{"formula": "Si-site C complexed with H in the vicinity of the interface between SiO₂ and basal-plane 4H-SiC", "case": "3.8 Å deep in 4H-SiC, interface 2, C-face (0001̄) 4H-SiC/SiO₂", "xc": "HISS", "remark": "one site in one model; shallow levels aren't counted; the passivant doesn't stay bonded at the defect", "equilibrium charge state for E_F = E_VBM of 4H-SiC [e]": 1, "stable charge state for E_F at the 4H-SiC conduction band minimum [e]": -1}
{"formula": "interstitial H near the interface of Al2O3 on 4H-SiC(0001)", "case": "2.4 Å into the amorphous Al2O3 from interface 2, the C face, (000-1), of 4H-SiC against Al2O3, bonded to 1 O at charge +1, bonded to 2 Al at charge -1", "xc": "TASK", "remark": "one site in one model; shallow levels aren't counted; its depth differs with its charge", "equilibrium charge state for E_F = E_VBM of 4H-SiC [e]": 1, "stable charge state for E_F at the 4H-SiC conduction band minimum [e]": -1}